First-principles data

Crystal; Symmetry; System; Theory; DOS within ~0.4 eV of EF [states/eV per atom]
Hf4TaS6Te4; P-3m1; S_{i}⁰, cell size N_atoms = 45; rVV10; 0.439